{"compound": "amorphous InGaZnO4 (cooled at 270 K/ps)", "system": "In atom (bonded to 6 O at 2.16 to 2.23 Å), defect-free, quenched sample 1", "method": "HSE06 on r2SCAN geometries", "remark": "such values missed their lab check, which had only other elements; a learned potential made the glass", "¹¹⁵In quadrupolar coupling constant C_Q [MHz]": 167}